First-principles data

a shorted capacitor of polar (Pca21) HfO2 (001) between SrO-ended SrVO3(001) electrodes, 8 cation planes thick, cubic perovskite SrVO3 strained to fit the film, abrupt single-domain model, polarization counted from cubic fluorite by r2SCAN+rVV10 (remark: not checked against measurements; the electrode is strained by up to 7.2%) → ratio of the out-of-plane polarization in the middle of the film to that of the bulk 114 %
amorphous In-Zn mixed oxide with a molar In-to-Zn ratio of 1:1, O atom (neighbours Zn at 1.91 Å (which has 3 O), Zn at 1.95 Å (4 O), In at 2.12 Å (6 O); 2.74 Å from the defect) at interstitial H (charge 0; as H on metal; nearest metals Zn at 1.6 Å, Zn at 1.9 Å, In at 2.4 Å, Zn at 3.1 Å and Zn at 3.2 Å) by DFT (r2SCAN) (remark: a learned potential made the glass; the structure isn't a minimum in HSE06; this form is never the stable one in HSE06) → oxygen-17 isotropic hyperfine coupling (HFC) -20.3 MHz, principal value of A(¹⁷O) with the smallest magnitude -0.2 MHz, oxygen-17 principal hyperfine parameter A of intermediate magnitude -0.6 MHz, largest-magnitude ¹⁷O A-tensor principal component -60.3 MHz